Computed values

Within r²SCAN, monoclinic KUO<sub>2</sub>(NO<sub>3</sub>)<sub>3</sub> (C2/c) is found to have a hole mass parallel to the c-axis of 7.4 m_0.
RbLaTiSe4 (P21/m) was studied in r2SCAN+rVV10, where its effective mass of holes in the b direction equals 0.45 m_0, its m<sub>h</sub>* at 21° from [10−1] equals 1.7 m_0 and its m<sub>h</sub>* at 4° from [101] equals 7.8 m_0.
monoclinic La<sub>2</sub>ZnVO<sub>6</sub> (P2<sub>1</sub>/c) was studied in r2SCAN+U, where its m<sub>h</sub> at 20° to the (100) plane normal equals 7.3 m_0, its effective mass of holes in the b direction equals 9.5 m_0 and its hole eff. mass (20° from c) equals 19 m_0.
Within r2SCAN+rVV10, monoclinic Rb<sub>2</sub>Tb<sub>2</sub>ZrS<sub>6</sub> (C2/m) is found to have an effective mass of holes in the b direction of 0.55 m_0, an effective mass of holes in the a direction of 0.60 m_0 and an effective hole mass along the ab-plane normal of 20 m_0.